Calculated properties

cesium hexafluoroiodate(V) [R-3], -1% (10-10) biaxial strain by r²SCAN → E_strained − E_unstrained 0.384 meV per atom, average of the two in-plane principal stresses (tension taken as positive) -0.331 GPa
β-TaNO [P21/c], +1% biaxial strain in the (001) plane by PET-MAD-S 1.6 (machine-learned potential) → E_strained − E_unstrained 3.543 meV per atom, average of the two in-plane principal stresses (tension taken as positive) 5.308 GPa
monoclinic gallium sesquisulfide [Cc], uniaxially strained by -1.5% along [010], zero transverse strain by PET-OMat-S (machine-learned potential) → E_strained − E_unstrained 0.861 meV per atom, uniaxial stress (tension positive) -0.834 GPa
GaAl4N5 [Imm2], -0.5% uniaxial strain along [100] by PBEsol → E_strained − E_unstrained 0.272 meV per atom, uniaxial stress (tension positive) -1.542 GPa
GeSi₂ [I-4m2], -2.4% uniaxial deformation along [001] by Tersoff (force field) → E_strained − E_unstrained 3.806 meV per atom, uniaxial stress (tension positive) -2.396 GPa
ordered AlSb₀.₅As₀.₅ [P4/mmm], uniaxially strained by +2.4% along [110], zero transverse strain by r²SCAN+SOC (remark: doubtful) → E_strained − E_unstrained 4.650 meV per atom
AgLuSSe [R-3m], +1.5% (11-20) biaxial strain by r²SCAN → E_strained − E_unstrained 1.877 meV per atom, average of the two in-plane principal stresses (tension taken as positive) 0.882 GPa
In2Ga2PSb3 [P3m1], +0.8% uniaxial strain along [0001] by PBEsol → E_strained − E_unstrained 0.554 meV per atom, uniaxial stress (tension positive) 0.745 GPa
Al₂GaN₃ [I4/mmm], -1.6% (001) biaxial strain by r²SCAN → E_strained − E_unstrained 6.923 meV per atom, average of the two in-plane principal stresses (tension taken as positive) -8.172 GPa
B3N2P [I-4m2], +4.5% uniaxial strain along [100] by GFN1-xTB (tight binding) → E_strained − E_unstrained 25.55 meV per atom, uniaxial stress (tension positive) 22.35 GPa
HfS₄Sn [P3m1], +0.75% (0001) biaxial strain by vdW-DF-C09 → E_strained − E_unstrained 1.220 meV per atom, average of the two in-plane principal stresses (tension taken as positive) 1.141 GPa
ordered Mg₀.₅Hg₀.₅GeAs₂ [I-4], +2.4% uniaxial deformation along [001] by PBEsol → E_strained − E_unstrained 1.899 meV per atom, uniaxial stress (tension positive) 1.030 GPa
Ba₂BiNbO₆ [R-3], (0001) plane strained biaxially by +2%, remaining dimensions unchanged by r²SCAN+D3(BJ)-ATM → E_strained − E_unstrained 12.26 meV per atom, average of the two in-plane principal stresses (tension taken as positive) 5.960 GPa
ordered As₂Se₁.₅Te₁.₅ [Cm], (100) plane strained biaxially by -3%, remaining dimensions unchanged by r²SCAN+D3(BJ) → E_strained − E_unstrained 18.88 meV per atom, average of the two in-plane principal stresses (tension taken as positive) -4.267 GPa
ZnTiN2 [I-42d], +4.5% biaxial strain in the (001) plane by r²SCAN → E_strained − E_unstrained 23.58 meV per atom, average of the two in-plane principal stresses (tension taken as positive) 6.736 GPa
cubic cadmium(II) telluride, -0.5% uniaxial deformation along [111] by PET-MAD-S 1.6 (machine-learned potential) → E_strained − E_unstrained 0.157 meV per atom, uniaxial stress (tension positive) -0.253 GPa
AgCuSe₄SiZn [I-4], +1% (100) biaxial strain by PET-MAD-S 1.6 (machine-learned potential) → E_strained − E_unstrained 0.841 meV per atom, average of the two in-plane principal stresses (tension taken as positive) 0.619 GPa
SeTe₂ [P1], +1% (001) biaxial strain by rVV10 → E_strained − E_unstrained 1.491 meV per atom, average of the two in-plane principal stresses (tension taken as positive) 0.728 GPa
ordered Cd₀.₂Zn₀.₈Se₀.₈Te₀.₂ [R3m], +1.6% (11-20) biaxial strain by Stillinger-Weber (force field) → E_strained − E_unstrained 4.455 meV per atom, average of the two in-plane principal stresses (tension taken as positive) 1.789 GPa
Ta5V [Cmmm], +0.75% biaxial strain in the (010) plane by SevenNet-l3i5 (machine-learned potential) → E_strained − E_unstrained 0.818 meV per atom, average of the two in-plane principal stresses (tension taken as positive) 1.014 GPa
rutile stannic oxide, +2.4% (110) biaxial strain by r²SCAN → E_strained − E_unstrained 21.39 meV per atom, average of the two in-plane principal stresses (tension taken as positive) 11.60 GPa
rock-salt CdS [Fm-3m], +3% uniaxial strain along [001] by mBEEF → E_strained − E_unstrained 3.840 meV per atom, uniaxial stress (tension positive) 2.151 GPa
AlB₂N₃ [P-4m2], (001) plane strained biaxially by +1.5%, remaining dimensions unchanged by r²SCAN+D3(BJ) → E_strained − E_unstrained 6.913 meV per atom, average of the two in-plane principal stresses (tension taken as positive) 10.61 GPa
CdCl₆Cs₂Sr [Fm-3m], +0.8% (110) biaxial strain by PET-OMAD-S (machine-learned potential) → E_strained − E_unstrained 0.523 meV per atom, average of the two in-plane principal stresses (tension taken as positive) 0.331 GPa